At the ωB97M-V/SMD//B3LYP-D4 with 12 explicit outer waters level, the aqueous [Ta(C5HF6O2)(OH)4] complex (octahedral, singlet, ligand bound by 2 carbonyl O; ligand, in any protonation state: hexafluoroacetylacetonate) shows a total intrinsic atomic orbital charge on the outer waters of 0.17 e.
At the ωB97M-V/SMD//B3LYP-D4 with 12 explicit outer waters level, aqueous [Hf(H3SiO4)2(OH)2(H2O)2] (octahedral, singlet, ligand bound by 2 O, protonated at O ×6; ligand, in any protonation state: silicate) shows a total intrinsic atomic orbital charge on the outer waters of 0.26 e.
According to ωB97M-V/SMD//B3LYP-D4 with 12 explicit outer waters, the aqueous [Ga(C2H4N4)(H2O)5]³⁺ ion (octahedral, singlet, ligand bound by 1 ring N, protonated at ring N; ligand, in any protonation state: 3-amino-1,2,4-triazole) has a total intrinsic atomic orbital charge on the outer waters of 0.96 e.
At the ωB97M-V/SMD//B3LYP-D4 with 12 explicit outer waters level, the aqueous species Ni(C2H7O7P2)(H2O)5⁺ (octahedral, triplet, ligand bound by 1 phosphoryl O, protonated at alcohol O and phosphoryl O ×3; ligand, in any protonation state: 1-hydroxyethane-1,1-diphosphonate) shows a total intrinsic atomic orbital charge on the outer waters of 0.41 e.
At the ωB97M-V/SMD//B3LYP-D4 with 12 explicit outer waters level, aqueous [Ni(SO4)2(H2O)4]²⁻ (octahedral, triplet, ligand bound by 2 sulfuryl O; ligand, in any protonation state: sulfate) (remark: a structure keeps a stray imaginary mode) shows a total intrinsic atomic orbital charge on the outer waters of -0.36 e.
At the ωB97M-V/SMD//B3LYP-D4 with 12 explicit outer waters level, aqueous [In(C2H5O7P2)(OH)(H2O)3]⁻ (octahedral, singlet, ligand bound by 2 phosphoryl O, protonated at alcohol O and phosphoryl O; ligand, in any protonation state: 1-hydroxyethane-1,1-diphosphonate) shows a total intrinsic atomic orbital charge on the outer waters of -0.12 e.
According to ωB97M-V/SMD//B3LYP-D4 with 12 explicit outer waters, MoF2(OH)2(H2O)2⁻ (aq) (octahedrally coordinated, quartet spin state) has a total intrinsic atomic orbital charge on the outer waters of -0.30 e.
According to ωB97M-V/SMD//B3LYP-D4 with 12 explicit outer waters, the aqueous species Ni(C4H4NO2)(H2O)5⁺ (octahedral, triplet, ligand bound by 1 amide N; ligand, in any protonation state: succinimidate) has a total intrinsic atomic orbital charge on the outer waters of 0.26 e.
At the ωB97M-V/SMD//B3LYP-D4 with 12 explicit outer waters level, TiF3(OH)2⁻ (aq) (triangular bipyramid, multiplicity 1) shows a total intrinsic atomic orbital charge on the outer waters of -0.13 e.
At the ωB97M-V/SMD//B3LYP-D4 with 12 explicit outer waters level, aqueous [B(O2)(OH)3]²⁻ (tetrahedral, singlet, ligand bound by 1 O; ligand, in any protonation state: peroxide) shows a total intrinsic atomic orbital charge on the outer waters of -0.71 e.
According to ωB97M-V/SMD//B3LYP-D4 with 12 explicit outer waters, the aqueous [Ti(NH3)(OH)4] complex (triangular bipyramid, multiplicity 1) has a total intrinsic atomic orbital charge on the outer waters of -0.01 e.
At the ωB97M-V/SMD//B3LYP-D4 with 12 explicit outer waters level, the aqueous [Ga(C4H3O6)(H2O)3] complex (octahedral, singlet, ligand bound by 1 alcohol O and 2 carboxyl O, protonated at alcohol O; ligand, in any protonation state: L-tartrate) shows a total intrinsic atomic orbital charge on the outer waters of 0.19 e.
According to ωB97M-V/SMD//B3LYP-D4 with 12 explicit outer waters, aqueous [Cr(C6H5N3)(H2O)5]³⁺ (octahedral, quartet, ligand bound by 1 ring N, protonated at ring N; ligand, in any protonation state: benzotriazole) has a total intrinsic atomic orbital charge on the outer waters of 0.95 e.
According to ωB97M-V/SMD//B3LYP-D4 with 12 explicit outer waters, the aqueous [Si(C7H5O3)(OH)3] complex (tetrahedral, singlet, ligand bound by 1 carboxyl O, protonated at phenolic O; ligand, in any protonation state: salicylate) has a total intrinsic atomic orbital charge on the outer waters of 0.19 e.
According to ωB97M-V/SMD//B3LYP-D4 with 12 explicit outer waters, the aqueous [Ba(OH)2(H2O)6] complex (square-antiprismatic geometry, singlet state) has a total intrinsic atomic orbital charge on the outer waters of 0.05 e.
According to ωB97M-V/SMD//B3LYP-D4 with 12 explicit outer waters, aqueous [Co(C2H4NO2)(OH)(H2O)3] (octahedral, quartet, ligand bound by 1 amine N and 1 carboxyl O; ligand, in any protonation state: glycinate) has a total intrinsic atomic orbital charge on the outer waters of -0.04 e.
According to ωB97M-V/SMD//B3LYP-D4 with 12 explicit outer waters, Si(C2H4NO2)2(OH)3⁻ (aq) (trigonal bipyramidal, singlet, ligand bound by 2 amine N; ligand, in any protonation state: glycinate) has a total intrinsic atomic orbital charge on the outer waters of -0.45 e.
According to ωB97M-V/SMD//B3LYP-D4 with 12 explicit outer waters, aqueous [Pd(NH3)4]²⁺ (square planar, singlet) (remark: a structure keeps a stray imaginary mode) has a total intrinsic atomic orbital charge on the outer waters of 0.25 e.
At the ωB97M-V/SMD//B3LYP-D4 with 12 explicit outer waters level, the aqueous [MoO2(C6H5O3)(OH)(H2O)] complex (octahedral, singlet, ligand bound by 1 carbonyl O and 1 phenolic O; ligand, in any protonation state: maltolate) shows a total intrinsic atomic orbital charge on the outer waters of 0.09 e.
At the ωB97M-V/SMD//B3LYP-D4 with 12 explicit outer waters level, [VOCl2(OH)2]²⁻ in aqueous solution (trigonal bipyramidal, doublet) shows a total intrinsic atomic orbital charge on the outer waters of -0.47 e.
According to ωB97M-V/SMD//B3LYP-D4 with 12 explicit outer waters, the dication [Fe(NH2OH)2(H2O)4]²⁺ in water (octahedral, quintet, ligand bound by 2 O on N, protonated at amine N ×2; ligand, in any protonation state: hydroxylamine) has a total intrinsic atomic orbital charge on the outer waters of 0.35 e.
At the ωB97M-V/SMD//B3LYP-D4 with 12 explicit outer waters level, the dication [Cu(C2H7NO)2(H2O)2]²⁺ in water (octahedral, doublet, ligand bound by 2 alcohol OH and 2 amine N, protonated at coordinated alcohol O ×2; ligand, in any protonation state: ethanolamine) shows a total intrinsic atomic orbital charge on the outer waters of 0.38 e.
At the ωB97M-V/SMD//B3LYP-D4 with 12 explicit outer waters level, the [Al(C2O4)3]³⁻ anion in water (octahedral, singlet, ligand bound by 6 carboxyl O; ligand, in any protonation state: oxalate) shows a total intrinsic atomic orbital charge on the outer waters of -0.60 e.
According to ωB97M-V/SMD//B3LYP-D4 with 12 explicit outer waters, aqueous [RuF(OH)2(H2O)3]⁺ (octahedral, triplet) has a total intrinsic atomic orbital charge on the outer waters of 0.50 e.